When a slab model of the tetragonal HfO2 (101) surface (P42/nmc, free-standing, 6 cation layers) (indexed on a 3.6 × 3.6 × 5.2 Å cell, bare, doped with 1 Zr for Hf per 45 Å² cell, dopants in the second cation layer) is calculated with LDA on r2SCAN+rVV10 geometries (remark: the same calculation in r2SCAN+rVV10 missed its lab check; the doped film is only metastable; the doped film is only metastable with the dopants in the middle), the segregation energy from the film's middle (negative if favorable) is 0.008 eV per Zr.